Relaxed structures from a DFT study of these cases:
- C on N's site with added H near the interface of Al2O3 on GaN(0001)
- C on N's site near the interface of Al2O3 on GaN(0001)

They can include metastable forms and reference structures, such as a clean host or a free molecule. Learned potentials proposed many of the starting structures, and made any amorphous part.

A periodic cell (Al52CGa75H5N74O79, charge +2, net moment 2 μB), relaxed in r2SCAN:
286
Lattice="11.4785 0 0 -0.4415 11.47 0 -0.3313 -0.3754 23.6772" pbc="T T T"
N 7.839 5.5 0.03
N 0.786 10.092 0.036
N 8.723 2.458 0.095
N 2.515 4.01 0.087
N 10.938 4.792 0.12
N 6.954 8.557 0.149
N 6.529 0.176 0.226
N 0.335 1.686 0.176
N 4.737 6.264 0.165
N 3.897 9.37 0.184
N 1.673 7.067 0.255
N 10.031 7.844 0.284
N 9.146 10.896 0.282
Ga 5.149 1.485 0.662
Ga 2.152 2.196 0.694
Ga 10.462 2.997 0.72
Ga 7.342 3.739 0.654
Ga 4.303 4.469 0.743
Ga 2.535 10.63 0.733
Ga 8.288 0.736 0.835
Ga 1.213 5.248 0.777
Ga 9.548 6.019 0.763
Ga 6.541 6.756 0.756
Ga 3.479 7.58 0.791
Ga 0.326 8.367 0.81
Ga 5.661 9.834 0.811
Ga 10.957 11.34 0.784
Ga 8.671 9.094 0.872
N 5.177 1.438 2.663
N 2.107 2.207 2.679
N 10.488 2.946 2.681
N 7.389 3.729 2.668
N 4.294 4.489 2.72
N 9.573 6.034 2.717
N 6.514 6.795 2.723
N 3.435 7.568 2.742
N 2.53 10.621 2.709
N 10.948 11.378 2.736
N 8.279 0.693 2.77
N 1.2 5.262 2.763
N 0.334 8.337 2.76
N 8.711 9.1 2.802
N 5.643 9.86 2.754
Ga 3.428 0.933 3.338
Ga 0.351 1.697 3.346
Ga 5.637 3.207 3.316
Ga 10.872 4.731 3.255
Ga 7.813 5.5 3.34
Ga 4.757 6.27 3.344
Ga 1.67 7.07 3.343
Ga 6.504 0.186 3.358
Ga 8.717 2.48 3.353
Ga 2.54 3.975 3.361
Ga 10.036 7.807 3.371
Ga 6.947 8.572 3.392
Ga 3.869 9.365 3.355
Ga 0.786 10.118 3.396
Ga 9.173 10.89 3.385
N 10.745 4.746 5.231
N 6.53 0.183 5.312
N 3.429 0.912 5.304
N 0.36 1.699 5.315
N 8.764 2.477 5.318
N 5.671 3.193 5.284
N 2.597 3.925 5.337
H 0.053 5.399 5.277
N 7.795 5.512 5.299
N 4.773 6.273 5.307
N 10.016 7.811 5.331
N 6.958 8.59 5.341
N 3.884 9.366 5.315
N 0.77 10.101 5.348
N 9.186 10.889 5.34
C 1.65 7.002 5.385
Ga 4.393 4.468 5.929
Ga 3.484 7.586 5.933
Ga 11.385 -0.079 5.996
Ga 8.293 0.691 5.96
Ga 5.189 1.428 5.951
Ga 2.118 2.159 5.999
Ga 10.523 2.938 5.992
Ga 7.418 3.725 5.95
Ga 9.496 6.065 5.981
Ga 6.519 6.807 5.954
Ga 0.288 8.325 5.991
Ga 8.723 9.115 5.975
Ga 5.645 9.884 5.96
Ga 2.539 10.611 5.976
Ga 1.649 5.282 6.235
N -0.068 -0.1 7.95
N 8.304 0.665 7.911
N 5.182 1.438 7.896
N 10.537 2.949 7.937
N 7.428 3.73 7.898
N 4.323 4.495 7.875
N 9.611 6.011 7.915
N 6.546 6.806 7.896
N 3.432 7.562 7.901
N 8.768 9.086 7.922
N 5.638 9.875 7.904
N 2.536 10.612 7.924
N 2.109 2.178 7.954
N 0.345 8.299 7.952
N 1.263 5.222 8.074
Ga 5.656 3.215 8.515
Ga 4.782 6.28 8.505
Ga 6.982 8.608 8.528
Ga 6.524 0.195 8.562
Ga 3.438 0.907 8.603
Ga 8.75 2.444 8.551
Ga 2.622 3.915 8.634
Ga 10.902 4.736 8.602
Ga 7.843 5.515 8.577
Ga 1.686 7.071 8.634
Ga 10.058 7.778 8.606
Ga 3.874 9.358 8.55
Ga 0.795 10.08 8.628
Ga 9.2 10.873 8.589
Ga 0.361 1.658 8.656
N 5.646 3.246 10.431
N 4.787 6.31 10.418
N 6.5 0.241 10.502
N 3.41 0.911 10.549
N 8.755 2.443 10.481
N 7.821 5.526 10.526
N 10.075 7.744 10.548
N 6.995 8.66 10.451
N 3.86 9.364 10.482
N 9.228 10.878 10.527
N 0.358 1.629 10.64
N 2.624 3.955 10.561
N 10.883 4.738 10.562
N 1.705 7.025 10.587
N 0.807 10.008 10.583
Ga 1.234 5.205 11.03
Ga 7.404 3.71 11.065
Ga 4.399 4.546 11.105
Ga 6.519 6.864 11.091
Ga 3.5 7.581 11.114
Ga 8.776 9.107 11.112
Ga 5.641 9.919 11.077
Ga 8.289 0.663 11.188
Ga 5.16 1.512 11.18
Ga 10.483 2.921 11.168
Ga 2.544 10.6 11.228
Ga 2.137 2.19 11.254
Ga 9.54 6.014 11.302
Ga 0.339 8.235 11.287
Ga -0.507 11.266 11.32
H 8.324 0.584 12.719
O 6.594 7.392 12.842
O 4.801 1.942 12.936
O 7.325 3.358 12.877
O 4.801 4.786 12.926
O 1.102 5.029 12.851
O 3.892 7.502 12.901
O 9.083 8.96 12.929
O 5.332 9.997 12.88
O 1.828 2.447 13.073
O 10.393 3.005 13.089
O 9.038 6.127 13.141
O -0.242 10.709 13.1
O 2.557 10.831 13.096
O 0.229 7.851 13.173
Al 8.149 7.674 13.687
Al 5.608 3.305 13.758
Al 0.499 3.599 13.817
Al 5.303 8.385 13.827
Al 8.725 2.903 13.905
Al 4.038 6.062 13.938
Al 0.844 6.38 13.96
Al 4.164 10.898 13.951
Al 10.573 9.203 14.096
Al 1.134 11.144 14.326
Al 2.827 2.406 14.564
O 8.652 1.325 14.748
O -0.287 5.227 14.834
O 2.436 6.195 14.769
Al 9.342 5.734 14.93
O 6.967 8.627 14.861
O 5.534 0.48 15.011
O 4.115 3.605 14.992
O 4.253 9.425 14.979
O 5.09 6.863 15.072
O 9.648 7.625 15.105
O 3.043 0.738 15.219
O 0.415 0.786 15.192
O 6.657 2.981 15.228
O 8.98 4.016 15.198
O 0.707 9.623 15.236
O 9.439 10.247 15.225
Al 10.14 0.504 15.384
O 1.35 3.154 15.382
Al 7.024 1.175 15.599
O 7.534 5.948 15.652
Al 7.956 9.648 15.957
Al 6.505 7.323 16.142
Al 7.457 4.228 16.296
Al 4.501 0.844 16.505
Al 2.425 6.502 16.517
Al -0.153 5.076 16.642
O 7.251 11.104 16.57
Al 0.611 1.985 16.654
Al 4.336 3.971 16.726
Al 4.072 9.167 16.671
O 10.315 1.458 16.851
O 0.741 6.525 16.881
O 2.591 8.225 16.855
Al 0.973 9.092 16.895
O 9.733 5.829 16.969
Al 9.617 7.613 17.031
O 7.967 8.274 17.091
O 6.139 1.451 17.21
O 3.799 2.373 17.264
O 5.912 4.537 17.363
O 3.216 5.215 17.422
O 5.326 8.062 17.359
O 10.761 8.908 17.439
O -0.01 3.572 17.527
O 3.972 10.762 17.467
O 8.49 3.831 17.783
Al 9.539 2.466 18.04
Al 7.132 0.379 18.089
O 1.511 1.41 18.133
O 1.549 9.859 18.478
Al 9.049 5.368 18.705
O 8.478 1.197 18.773
Al 3.259 2.318 18.945
O 9.689 7.224 19.011
Al 5.061 7.683 19.07
Al 10.263 9.318 19.116
Al 1.524 -0.019 19.211
Al 5.874 4.642 19.189
O 5.896 10.802 19.26
O -0.638 11.032 19.306
Al 0.295 3.473 19.397
O 2.118 3.682 19.368
Al 2.913 5.324 19.376
O 4.633 6.018 19.434
O 3.739 8.82 19.443
O 8.674 10.13 19.366
Al 4.083 10.662 19.365
O 10.549 2.203 19.511
O 10.685 4.96 19.488
O 1.657 6.647 19.456
O 3.383 0.612 19.61
Al 9.852 0.507 19.682
O 4.781 3.278 19.659
O 7.514 5.216 19.706
Al 1.934 8.451 19.652
Al -0.205 6.675 19.824
O 6.489 8.098 19.944
Al 7.102 9.693 19.867
O 0.102 8.514 20.085
O 1.568 -0.275 21.144
O 6.707 2.083 21.34
O 0.521 3.615 21.327
O 3.022 5.146 21.311
O 3.971 10.632 21.334
O 9.312 0.637 21.416
Al 5.216 2.941 21.527
O 5.787 4.767 21.534
O 2.026 8.65 21.478
O 3.396 2.292 21.57
O 8.942 3.862 21.582
Al 7.582 5.134 21.63
O 10.784 6.334 21.572
O 7.228 9.763 21.641
Al 3.156 0.464 21.668
O 8.011 6.921 21.73
O 10.017 9.273 21.747
O 4.821 7.644 21.753
Al 0.463 9.595 21.754
Al 8.327 2.134 21.877
Al 2.222 3.645 21.857
Al 10.591 4.529 21.889
Al 6.621 8.072 21.879
Al 4.465 5.898 21.968
Al 3.656 9.008 21.996
Al 9.616 7.538 22.128
Al 8.752 10.485 22.134
H 0 1.279 22.831
H 6.231 -0.227 22.881
H 1.337 6.715 22.91
N 3.082 0.514 23.656
N 5.248 2.866 23.657

A periodic cell (Al52CGa75H5N74O79, charge +2, net moment 2 μB), relaxed in r2SCAN:
286
Lattice="11.4785 0 0 -0.4415 11.47 0 -0.3313 -0.3754 23.6772" pbc="T T T"
N 7.876 5.493 0.045
N 0.805 10.082 0.042
N 8.755 2.454 0.109
N 2.542 3.996 0.073
N 10.964 4.785 0.124
N 4.769 6.263 0.147
N 6.553 0.168 0.226
N 0.338 1.681 0.174
N 6.978 8.551 0.151
N 3.92 9.362 0.178
N 1.698 7.057 0.254
N 10.056 7.829 0.304
N 9.163 10.886 0.284
Ga 5.171 1.475 0.653
Ga 2.166 2.17 0.65
Ga 7.371 3.732 0.659
Ga 4.344 4.464 0.701
Ga 2.557 10.618 0.728
Ga 8.311 0.731 0.841
Ga 10.486 3.007 0.759
Ga 1.236 5.236 0.774
Ga 9.587 6.001 0.801
Ga 6.571 6.749 0.755
Ga 3.505 7.571 0.783
Ga 0.353 8.354 0.822
Ga 5.683 9.825 0.811
Ga 10.973 11.332 0.786
Ga 8.694 9.084 0.881
N 2.12 2.156 2.627
N 5.196 1.431 2.656
N 10.521 2.974 2.723
N 7.422 3.721 2.669
N 4.36 4.481 2.666
N 6.551 6.784 2.724
N 3.469 7.555 2.73
N 2.551 10.605 2.704
N 10.962 11.37 2.738
N 8.3 0.69 2.775
N 1.262 5.234 2.752
N 9.633 6.009 2.765
N 0.369 8.318 2.777
N 8.737 9.088 2.811
N 5.663 9.851 2.755
Ga 2.614 3.912 3.213
Ga 3.447 0.915 3.326
Ga 0.363 1.692 3.345
Ga 5.673 3.198 3.311
Ga 7.852 5.49 3.345
Ga 4.789 6.26 3.326
Ga 1.72 7.037 3.347
Ga 6.521 0.179 3.356
Ga 8.745 2.478 3.365
Ga 10.962 4.744 3.389
Ga 10.066 7.799 3.393
Ga 6.968 8.565 3.395
Ga 3.887 9.351 3.353
Ga 0.804 10.112 3.396
Ga 9.187 10.882 3.393
N 2.724 3.852 5.189
H 2.237 4.746 5.247
N 6.519 0.173 5.311
N 3.424 0.929 5.294
N 0.345 1.709 5.313
N 8.747 2.454 5.327
N 5.689 3.194 5.279
N 7.816 5.506 5.305
N 4.772 6.275 5.292
N 6.961 8.587 5.343
N 3.872 9.354 5.314
N 0.77 10.138 5.345
N 9.183 10.885 5.347
N 10.863 4.733 5.361
C 1.624 7.025 5.379
N 10.033 7.815 5.352
Ga 5.188 1.435 5.943
Ga 4.42 4.48 5.926
Ga 3.475 7.569 5.937
Ga 11.376 -0.063 6
Ga 8.279 0.677 5.965
Ga 2.094 2.166 5.979
Ga 10.49 2.941 6.008
Ga 7.425 3.719 5.959
Ga 9.525 6.044 5.98
Ga 6.528 6.804 5.951
Ga 0.305 8.385 6.009
Ga 8.725 9.11 5.985
Ga 5.636 9.873 5.958
Ga 2.542 10.625 5.973
Ga 0.842 5.515 6.247
N 8.279 0.66 7.918
N 5.165 1.445 7.889
N 2.082 2.205 7.927
N 7.406 3.733 7.908
N 4.299 4.504 7.857
N 9.586 6.019 7.932
N 6.522 6.811 7.893
N 3.399 7.564 7.894
N 8.748 9.09 7.932
N 5.616 9.875 7.902
N 2.517 10.629 7.92
N -0.088 -0.089 7.954
N 10.5 2.945 7.964
N 0.319 8.326 7.969
N 1.155 5.259 8.08
Ga 5.627 3.222 8.515
Ga 4.756 6.287 8.497
Ga 6.961 8.612 8.531
Ga 3.849 9.37 8.544
Ga 6.497 0.197 8.563
Ga 3.415 0.931 8.589
Ga 8.718 2.435 8.565
Ga 2.564 3.97 8.555
Ga 7.816 5.523 8.58
Ga 1.659 7.088 8.641
Ga 10.039 7.789 8.618
Ga 0.776 10.098 8.636
Ga 9.182 10.877 8.596
Ga 0.337 1.669 8.655
Ga 10.828 4.723 8.675
N 5.619 3.252 10.432
N 4.764 6.319 10.411
N 6.474 0.247 10.503
N 3.387 0.924 10.535
N 8.728 2.44 10.496
N 2.589 3.976 10.505
N 7.798 5.531 10.533
N 6.974 8.664 10.454
N 3.839 9.37 10.475
N 9.21 10.881 10.537
N 0.336 1.633 10.638
N 10.847 4.736 10.611
N 1.685 7.034 10.591
N 10.055 7.747 10.56
N 0.79 10.018 10.589
Ga 1.21 5.213 11.03
Ga 7.379 3.715 11.066
Ga 4.365 4.554 11.086
Ga 6.494 6.869 11.092
Ga 3.481 7.59 11.114
Ga 8.755 9.109 11.12
Ga 5.619 9.923 11.077
Ga 8.26 0.661 11.194
Ga 5.132 1.52 11.181
Ga 2.115 2.211 11.22
Ga 10.458 2.911 11.19
Ga 2.527 10.612 11.221
Ga 9.511 6.021 11.321
Ga 0.32 8.242 11.292
Ga -0.523 11.271 11.327
H 8.296 0.562 12.727
O 6.58 7.398 12.844
O 4.771 1.947 12.946
O 7.314 3.358 12.878
O 4.783 4.785 12.912
O 1.11 5.03 12.852
O 3.885 7.511 12.899
O 9.071 8.959 12.936
O 5.315 10.008 12.881
O 1.833 2.454 13.045
O 10.392 2.997 13.105
O -0.254 10.706 13.105
O 2.546 10.827 13.088
O 9.021 6.129 13.156
O 0.219 7.846 13.175
Al 8.135 7.674 13.692
Al 5.604 3.309 13.757
Al 0.512 3.594 13.814
Al 5.292 8.399 13.827
Al 8.717 2.909 13.914
Al 4.039 6.067 13.929
Al 0.847 6.38 13.962
Al 4.147 10.916 13.96
Al 10.566 9.195 14.104
Al 1.133 11.128 14.324
Al 2.858 2.392 14.518
O 8.661 1.324 14.745
O -0.28 5.227 14.839
O 2.442 6.194 14.766
Al 9.347 5.74 14.939
O 6.964 8.632 14.865
O 5.55 0.482 15.011
O 4.128 3.602 14.99
O 4.249 9.435 14.982
O 5.087 6.867 15.071
O 9.648 7.631 15.111
O 3.072 0.725 15.196
O 0.434 0.774 15.2
O 6.668 2.981 15.225
O 8.979 4.024 15.202
O 0.709 9.605 15.234
O 9.444 10.252 15.23
Al 10.155 0.51 15.382
O 1.38 3.137 15.359
Al 7.037 1.175 15.599
O 7.535 5.954 15.661
Al 7.961 9.651 15.957
Al 6.504 7.326 16.142
Al 7.46 4.231 16.297
Al 4.517 0.847 16.504
Al 2.44 6.507 16.51
Al 0.637 1.995 16.647
Al -0.137 5.097 16.647
O 7.261 11.106 16.571
Al 4.339 3.969 16.724
Al 4.082 9.172 16.673
O 10.329 1.488 16.834
O 0.749 6.561 16.862
O 2.61 8.224 16.856
Al 0.976 9.063 16.891
O 9.742 5.834 16.97
Al 9.617 7.619 17.038
O 7.968 8.281 17.095
O 6.155 1.456 17.212
O 3.811 2.37 17.267
O 5.917 4.534 17.363
O 3.219 5.215 17.422
O 5.333 8.063 17.361
O 10.762 8.911 17.441
O 0.045 3.593 17.519
O 3.988 10.766 17.47
O 8.501 3.832 17.783
Al 9.537 2.461 18.04
Al 7.142 0.377 18.09
O 1.525 1.409 18.132
O 1.557 9.849 18.472
Al 9.063 5.368 18.707
O 8.493 1.188 18.772
Al 3.282 2.313 18.952
O 9.698 7.223 19.015
Al 5.078 7.681 19.073
Al 10.279 9.319 19.119
Al 1.54 -0.025 19.203
Al 5.893 4.636 19.189
O 5.912 10.797 19.259
O -0.622 11.034 19.305
Al 0.314 3.474 19.387
O 2.143 3.677 19.38
Al 2.925 5.326 19.374
O 4.65 6.013 19.436
O 3.753 8.816 19.442
O 8.693 10.129 19.378
Al 4.101 10.657 19.364
O 10.561 2.208 19.498
O 10.703 4.962 19.478
O 1.667 6.645 19.45
O 3.398 0.604 19.608
Al 1.946 8.448 19.65
Al 9.87 0.508 19.685
O 4.811 3.266 19.661
O 7.532 5.213 19.708
Al -0.196 6.674 19.829
O 6.511 8.093 19.941
Al 7.12 9.689 19.867
O 0.115 8.512 20.088
O 1.586 -0.286 21.14
O 6.741 2.072 21.339
O 0.536 3.612 21.321
O 3.041 5.148 21.306
O 3.993 10.625 21.327
O 9.341 0.634 21.422
Al 5.248 2.929 21.524
O 5.813 4.759 21.535
O 2.044 8.642 21.477
O 3.418 2.284 21.562
O 8.964 3.857 21.586
Al 7.607 5.129 21.634
O 10.8 6.325 21.576
O 7.244 9.76 21.642
Al 3.175 0.454 21.656
O 8.031 6.916 21.736
O 4.844 7.644 21.744
Al 2.242 3.64 21.838
O 10.034 9.261 21.759
Al 0.481 9.586 21.757
Al 8.357 2.13 21.889
Al 10.611 4.522 21.899
Al 6.643 8.069 21.88
Al 4.491 5.897 21.952
Al 3.675 9.003 21.991
Al 9.636 7.527 22.147
Al 8.77 10.477 22.136
H -0.038 1.282 22.83
H 6.259 -0.236 22.881
H 1.354 6.71 22.91
N 3.108 0.497 23.639
N 5.284 2.85 23.638

A periodic cell (Al52CGa75H5N74O79, charge +1, net moment 1 μB), relaxed in r2SCAN:
286
Lattice="11.4785 0 0 -0.4415 11.47 0 -0.3313 -0.3754 23.6772" pbc="T T T"
N 7.878 5.488 0.041
N 0.808 10.074 0.041
N 8.756 2.446 0.106
N 2.545 3.987 0.065
N 10.962 4.775 0.117
N 4.771 6.257 0.143
N 6.556 0.161 0.228
N 0.341 1.671 0.174
N 1.7 7.046 0.244
N 6.981 8.546 0.151
N 3.923 9.356 0.179
N 10.061 7.822 0.301
N 9.167 10.877 0.286
Ga 5.175 1.47 0.657
Ga 2.169 2.163 0.652
Ga 7.374 3.726 0.661
Ga 4.346 4.458 0.702
Ga 2.561 10.611 0.734
Ga 8.315 0.722 0.845
Ga 10.488 2.998 0.76
Ga 1.237 5.223 0.77
Ga 9.591 5.993 0.802
Ga 6.572 6.742 0.758
Ga 3.504 7.561 0.787
Ga 0.362 8.341 0.827
Ga 5.685 9.818 0.817
Ga 10.978 11.322 0.792
Ga 8.7 9.074 0.886
N 2.122 2.148 2.626
N 5.199 1.43 2.656
N 10.519 2.965 2.721
N 7.421 3.718 2.667
N 4.359 4.479 2.665
N 1.256 5.216 2.723
N 6.548 6.781 2.725
N 3.464 7.55 2.724
N 2.554 10.601 2.706
N 10.966 11.36 2.74
N 8.302 0.683 2.776
N 9.633 6.005 2.763
N 0.375 8.309 2.775
N 8.742 9.081 2.814
N 5.664 9.846 2.758
Ga 2.609 3.91 3.207
Ga 3.449 0.912 3.327
Ga 0.364 1.686 3.344
Ga 5.671 3.199 3.312
Ga 7.851 5.489 3.346
Ga 4.78 6.262 3.329
Ga 6.521 0.176 3.359
Ga 8.743 2.474 3.366
Ga 10.964 4.738 3.381
Ga 1.719 7 3.367
Ga 10.077 7.794 3.396
Ga 6.97 8.562 3.398
Ga 3.885 9.341 3.357
Ga 0.809 10.099 3.401
Ga 9.19 10.877 3.397
N 2.722 3.855 5.184
H 2.229 4.745 5.246
N 6.521 0.18 5.313
N 3.426 0.938 5.295
N 0.344 1.711 5.312
N 8.744 2.457 5.327
N 5.686 3.203 5.28
N 7.808 5.513 5.306
N 4.75 6.29 5.296
N 6.968 8.59 5.347
N 3.88 9.368 5.318
N 0.779 10.142 5.349
N 9.186 10.885 5.35
N 10.853 4.732 5.356
C 1.629 7.028 5.353
N 10.056 7.813 5.356
Ga 5.19 1.441 5.945
Ga 4.414 4.489 5.925
Ga 11.381 -0.064 6.002
Ga 8.283 0.677 5.968
Ga 2.093 2.171 5.976
Ga 10.489 2.942 6.004
Ga 7.424 3.722 5.959
Ga 9.521 6.047 5.978
Ga 6.518 6.811 5.953
Ga 3.452 7.6 5.957
Ga 0.335 8.391 6.036
Ga 8.738 9.108 5.988
Ga 5.642 9.879 5.962
Ga 2.549 10.635 5.976
Ga 0.829 5.533 6.226
N 8.278 0.668 7.92
N 5.163 1.455 7.892
N 2.08 2.213 7.927
N 7.403 3.741 7.909
N 4.297 4.515 7.857
N 9.584 6.028 7.931
N 6.52 6.819 7.895
N 3.405 7.58 7.909
N 8.749 9.097 7.934
N 5.618 9.884 7.907
N 2.519 10.638 7.926
N -0.089 -0.081 7.956
N 10.498 2.953 7.961
N 0.319 8.34 7.986
N 1.154 5.272 8.064
Ga 5.623 3.232 8.515
Ga 2.559 3.981 8.546
Ga 4.753 6.299 8.498
Ga 6.961 8.623 8.529
Ga 6.497 0.206 8.565
Ga 3.413 0.941 8.588
Ga 0.334 1.677 8.65
Ga 8.715 2.444 8.563
Ga 7.814 5.531 8.577
Ga 1.66 7.099 8.637
Ga 10.04 7.799 8.619
Ga 3.851 9.381 8.552
Ga 0.775 10.109 8.642
Ga 9.181 10.886 8.596
Ga 10.828 4.732 8.665
N 5.616 3.26 10.435
N 4.763 6.327 10.415
N 6.469 0.256 10.508
N 3.385 0.934 10.538
N 8.725 2.452 10.495
N 2.585 3.985 10.501
N 7.796 5.539 10.532
N 6.973 8.672 10.456
N 3.839 9.382 10.486
N 9.204 10.892 10.539
N 0.332 1.642 10.637
N 10.846 4.745 10.606
N 1.684 7.042 10.593
N 10.052 7.755 10.563
N 0.789 10.03 10.596
Ga 1.208 5.221 11.024
Ga 7.377 3.723 11.064
Ga 4.362 4.562 11.081
Ga 6.494 6.877 11.086
Ga 3.48 7.598 11.11
Ga 8.756 9.117 11.116
Ga 5.619 9.93 11.075
Ga 8.26 0.669 11.195
Ga 5.13 1.527 11.181
Ga 2.111 2.22 11.212
Ga 10.456 2.92 11.18
Ga 2.526 10.621 11.22
Ga 9.51 6.029 11.312
Ga 0.32 8.251 11.284
Ga -0.525 11.277 11.322
H 8.282 0.601 12.727
O 1.106 5.033 12.849
O 6.578 7.397 12.844
O 7.31 3.371 12.882
O 4.772 4.788 12.915
O 3.88 7.515 12.901
O 9.067 8.967 12.938
O 5.321 10.006 12.885
O 4.769 1.954 12.951
O 1.832 2.459 13.044
O 10.39 2.999 13.103
O -0.258 10.711 13.108
O 2.549 10.837 13.094
O 9.019 6.133 13.154
O 0.217 7.854 13.178
Al 8.133 7.678 13.684
Al 5.602 3.317 13.756
Al 0.51 3.594 13.808
Al 5.292 8.395 13.823
Al 8.717 2.907 13.907
Al 4.03 6.071 13.929
Al 0.84 6.383 13.955
Al 4.153 10.908 13.956
Al 10.564 9.202 14.094
Al 1.13 11.137 14.318
Al 2.857 2.399 14.517
O 8.657 1.33 14.756
O -0.286 5.231 14.836
O 2.432 6.199 14.768
Al 9.341 5.74 14.933
O 6.963 8.629 14.867
O 5.543 0.479 15.013
O 4.125 3.608 14.996
O 4.247 9.43 14.983
O 5.083 6.864 15.071
O 9.647 7.63 15.113
O 3.06 0.738 15.209
O 0.427 0.783 15.189
O 6.659 2.981 15.229
O 8.976 4.023 15.198
O 0.712 9.62 15.237
O 9.443 10.25 15.234
Al 10.151 0.508 15.38
O 1.375 3.143 15.361
Al 7.03 1.175 15.6
O 7.53 5.949 15.662
Al 7.96 9.646 15.958
Al 6.502 7.322 16.139
Al 7.461 4.226 16.299
Al 4.509 0.845 16.504
Al 2.429 6.5 16.515
Al 0.635 1.986 16.643
Al -0.149 5.08 16.642
O 7.255 11.1 16.57
Al 4.343 3.967 16.729
Al 4.076 9.165 16.673
O 10.331 1.464 16.843
O 0.746 6.527 16.887
O 2.598 8.221 16.855
Al 0.979 9.087 16.894
O 9.735 5.83 16.968
Al 9.62 7.616 17.035
O 7.97 8.276 17.096
O 6.151 1.45 17.214
O 3.813 2.37 17.275
O 5.921 4.529 17.371
O 3.227 5.217 17.422
O 5.331 8.058 17.359
O 10.768 8.907 17.442
O 0.022 3.573 17.515
O 3.985 10.761 17.466
O 8.504 3.824 17.781
Al 9.549 2.457 18.038
Al 7.143 0.374 18.089
O 1.519 1.4 18.128
O 1.561 9.852 18.476
Al 9.065 5.363 18.704
O 8.495 1.185 18.77
Al 3.297 2.314 18.964
O 9.703 7.223 19.012
Al 5.081 7.676 19.073
Al 10.278 9.308 19.123
Al 1.539 -0.024 19.207
Al 5.898 4.633 19.2
O 5.912 10.792 19.257
O -0.622 11.024 19.31
Al 0.316 3.468 19.385
O 2.143 3.675 19.366
Al 2.93 5.322 19.374
O 4.653 6.009 19.435
O 3.754 8.811 19.431
O 8.691 10.124 19.367
Al 4.1 10.652 19.362
O 10.565 2.2 19.503
O 10.709 4.958 19.464
O 1.675 6.642 19.456
O 3.4 0.599 19.604
Al 1.95 8.445 19.65
Al 9.869 0.5 19.683
O 4.816 3.262 19.665
O 7.539 5.211 19.707
Al -0.19 6.668 19.823
O 6.514 8.089 19.938
Al 7.121 9.686 19.867
O 0.121 8.505 20.086
O 1.588 -0.289 21.14
O 6.746 2.066 21.331
O 0.541 3.611 21.313
O 3.048 5.137 21.301
O 3.994 10.618 21.322
O 9.34 0.624 21.419
Al 5.254 2.922 21.536
O 5.819 4.756 21.526
O 2.05 8.642 21.474
O 3.419 2.277 21.551
O 8.967 3.849 21.579
Al 7.613 5.124 21.642
O 10.799 6.316 21.567
O 7.248 9.756 21.64
Al 3.178 0.448 21.663
O 8.034 6.913 21.732
O 4.846 7.64 21.739
Al 2.246 3.634 21.844
O 10.036 9.255 21.75
Al 0.486 9.582 21.762
Al 8.359 2.123 21.891
Al 10.613 4.513 21.904
Al 6.646 8.064 21.884
Al 4.494 5.892 21.954
Al 3.679 8.999 21.998
Al 9.641 7.519 22.147
Al 8.774 10.471 22.141
H -0.035 1.27 22.831
H 6.263 -0.245 22.883
H 1.358 6.702 22.9
N 3.112 0.49 23.638
N 5.286 2.845 23.633
